DFT results

hexagonal LaGd(101̄1) surface (P6₃/mmc, hexagonal)
functional: r2SCAN meta-GGA
work function: 3.04 eV

AgTaO3 (R-3c)
functional: DFT (PBEsol)
formation energy: -2.02 eV per atom

orthorhombic ScSbS₃ (Pnma, orthorhombic)
functional: r2SCAN meta-GGA
magnetic moment: 0.00 μB per atom

cubic Sc₄Ru₃Ga(1 0 0) surface (Im3̄m, cubic)
functional: r2SCAN meta-GGA
remark: on (100), C next to Sc, H to Ru and Sc
barrier to splitting gaseous CH4 in r2SCAN: 0.82 eV
barrier to splitting adsorbed CH4 in r2SCAN: 0.97 eV
transition-state energy for splitting CH4 in r2SCAN: 0.82 eV
energy of CH4's fragments side by side in r2SCAN: -0.08 eV

tetragonal Si₃C₅ (I4̄2m, tetragonal)
functional: r2SCAN meta-GGA
formation energy: 0.10 eV per atom

rhombohedral GaGeSe (R3̄m, rhombohedral)
functional: HSE06 hybrid DFT
calculated least direct gap: 0.94 eV
calculated band gap with spin-orbit coupling: 0.90 eV

elpasolite Cs₂NaScF₆
functional: DD-r2SCANH with spin-orbit coupling
excess of the least direct gap over the band gap by DD-r2SCANH: 0.00 eV

trigonal Ac₂TeS₂ (P3̄m1, trigonal)
functional: r2SCAN+rVV10
volume: 33.1 Å³ per atom

CsY2Si2Te2 (P-3m1), (10-10) surface
functional: r2SCAN meta-GGA
surface energy: 0.42 J/m²

monoclinic Ti₆CN₅(1 3 1) surface (C2/m, monoclinic)
functional: r2SCAN meta-GGA
adsorption energy of whole NH3 in r2SCAN: -0.71 eV

monoclinic V₅Si₁₄ (C2, monoclinic)
functional: r2SCAN meta-GGA
magnetic moment: 0.00 μB per atom

monoclinic Zn₁₁Fe₆Ti₆O₃₂ (C2/m, monoclinic)
functional: r2SCAN+U
largest atomic moment: 4.00 μB
magnetisation: 0.00 T
lead of parallel spins over the best other order: -5 meV per magnetic atom

orthorhombic Rh₅Ge₃(1 0 1) surface (Pbam, orthorhombic)
functional: r2SCAN meta-GGA
work function: 4.50 eV

cubic Sc₂Ge₂O₇ (scandium digermanate) (Fd3̄m, cubic)
functional: HSE06 hybrid DFT
formation energy: -2.64 eV per atom

monoclinic CrTi₄O₁₁(1 0 0) surface (P2₁/m, monoclinic)
functional: r2SCAN+rVV10
semilocal ionisation energy: 8.36 eV
semilocal electron affinity: 7.14 eV

orthorhombic CrAlSb₂ (Imm2, orthorhombic)
functional: HSE06+D3
calculated band gap: 0.00 eV

orthorhombic Zr₄IrPt₃Au₄ (Amm2, orthorhombic)
functional: DFT-LDA
volume: 17.2 Å³ per atom

rhombohedral ordered ScAs₀.₅P₀.₅ (R3̄m, rhombohedral)
functional: DFT-LDA
bulk modulus: 105 GPa

AgMgPS4 (I-4)
functional: HSE06 hybrid DFT
calculated least direct gap: 3.60 eV

WMo2O8 (C2/m)
functional: r2SCAN+U+rVV10
remark: the magnetic order is undecided
largest atomic moment: 0.75 μB
magnetisation: 0.16 T

GaAl3N4 (I-42m)
functional: r2SCAN meta-GGA
magnetic moment: 0.00 μB per atom

Bi4Fe8O19 (P2/m)
functional: r2SCAN+U
volume: 12.8 Å³ per atom

hexagonal Ir₃B (P6₃/mmc, hexagonal)
functional: r2SCAN meta-GGA
density: 19.63 g/cm³
energy above competing phases: 75 meV/atom
cohesive energy: 6.94 eV/atom
states at Fermi level: 0.88 per eV per atom

rhombohedral Ti₆Ta₃Au₄C₆(0001) surface (R3̄m, rhombohedral)
functional: r2SCAN meta-GGA
work function: 3.87 eV

layered perovskite NaLaTiO₄
functional: r2SCAN meta-GGA
density: 4.91 g/cm³
energy above competing phases: 2 meV/atom
cohesive energy: 6.25 eV/atom

rhombohedral Ge₁₇Te₂ (R3̄m, rhombohedral)
functional: r2SCAN+rVV10
magnetic moment: 0.00 μB per atom

Hf3Ti3C2N3 (Cm)
functional: DFT (PBEsol)
bulk modulus: 225 GPa

orthorhombic ordered In₀.₄Ga₀.₆Sb₀.₆As₀.₄(0 1 0) surface (Imm2, orthorhombic)
functional: r2SCAN+rVV10
surface energy: 0.67 J/m²

tetragonal PbSm₂ZrO₇ (P4₁22, tetragonal)
functional: r2SCAN meta-GGA
density: 7.67 g/cm³
energy above competing phases: 8 meV/atom

triclinic Sr₄HfIr₂TaO₁₂(1̄ 1 2) surface (P1̄, triclinic)
functional: r2SCAN meta-GGA
work function: 4.42 eV

orthorhombic CaNb₂O₆ (calcium metaniobate) (Pbcn, orthorhombic)
functional: r2SCAN meta-GGA
density: 4.72 g/cm³
energy above competing phases: -34 meV/atom
cohesive energy: 6.66 eV/atom
lab value: density = 4.72 g/cm³

trigonal GeAs₄Te₇ (P3̄m1, trigonal)
functional: r2SCAN+rVV10
formation energy: 0.00 eV per atom